First-principles data

## wurtzite AlN, complex of Si at the Al position and a missing N atom (Si_Al–V_N), charge -3, spin 1/2, about Cs symmetry, nucleus: N with 4 Al at 1.88 to 1.93 Å, 3.8 Å from the atom with the most spin, mean of 2 alike
DD-PBE0 on HSE06 geometries results
isotropic ¹⁴N hfcc: 11.1 MHz
axial part b of the ¹⁴N hyperfine interaction (A∥ = a_iso + 2b): 1.57 MHz
e²Qq/h (¹⁴N): 0.07 MHz
atomic spin population (Voronoi partitioning): 0.034 electrons